Within r²SCAN+rVV10, the reaction O-H* + MoO2Cl2 → O-MoO2Cl* + HCl at a full inhibitor layer of (diethylamino)trimethylsilane (bound by SiMe3(NEt2) + H* → SiC3H9* + C4H11N; 2.8 per nm²), less one molecule per cell, on OH-terminated amorphous SiO2 (4.1 OH nm⁻²) (1.45 nm² periodic slab model) (remark: one patch of a glass that a learned potential made; the slab has a lower form) is found to have a Bader charge of the reacting O atom at the transition state of -1.40 e, a Bader charge of the reacting H atom at the transition state of 0.52 e, a Bader charge of the reacting Mo atom at the transition state of 2.56 e and a Bader charge of the reacting Cl atom at the transition state of -0.57 e.